Simulation summary

BiMoN3 (Ama2), -2% uniaxial strain along [100] / DFT-PBEsol / directionally averaged hole effective mass (harmonic mean) 0.433 m_e / strain energy 3.983 meV per atom / σ (uniaxial, tension positive) -4.100 GPa